Calculated properties

[transition-state theory on rev-vdW-DF2//r2SCAN+rVV10 (no better than guessing on published processes)] bare Ru(0001) versus dried amorphous SiO2, with strained, exposed Si and 1.4 free OH per nm², initial uptake of tricarbonyl(trimethylenemethane)ruthenium after the inhibitor aniline (100 Pa; a full layer wherever it stays), p_precursor = 10 Pa (remark: this method missed its lab check on sticking probabilities; first steps on ideal surfaces, not a film's selectivity; one patch of a glass that a learned potential made; the limits are for a further step that takes 1 s or no time; the slab has a lower form; this approach missed its lab check on selectivity; uptake on Ru(0001) may be too high; uptake on dried SiO2 may be too high): lower limit of log10 of the uptake rate on Ru(0001) over that on dried SiO2 (150 °C) = 12.2, lower limit of log10 of the uptake rate on Ru(0001) over that on dried SiO2 (250 °C) = 8.2, lower limit of log10 of the uptake rate on Ru(0001) over that on dried SiO2 (350 °C) = 7.7, upper limit of log10 of the uptake rate on Ru(0001) over that on dried SiO2 (150 °C) = 13.9, upper limit of log10 of the uptake rate on Ru(0001) over that on dried SiO2 (250 °C) = 12.0, upper limit of log10 of the uptake rate on Ru(0001) over that on dried SiO2 (350 °C) = 12.9
[rev-vdW-DF2] Ru substituting for Pd in freestanding pentagonal-structured monolayer PdSe₂: ground-state charge for electron chemical potential at midgap = 0.00 e